Calculations on H2O on low-cristobalite SiO2(101) with OSiMe3 and OH densities of 2.4 and 2.4 per nm², respectively (molecular adsorbate, areal density 0.61 nm⁻²) with RPA+rSE@PBEsol//r2SCAN+rVV10 (remark: not checked against measurements; one of several forms of this termination) yield an adsorption energy (negative if bound) of -0.76 eV.
With rev-vdW-DF2//r2SCAN+rVV10, we obtain for Zr(NMe2)4 adsorbed on bare α-Al2O3(0001) (molecular adsorbate, areal density 0.73 nm⁻²) (remark: not checked against measurements) an adsorption energy (negative if bound) of -5.75 eV.